First-principles data

formula	space group	case	method	DOS within ~0.2 eV of E_F [states/eV per atom]
BaTa2P2	I4/mmm	constrained to the BaV2P2 lattice	AM05	0.363
Nb2AuC	P6_3/mmc	-	TM	0.513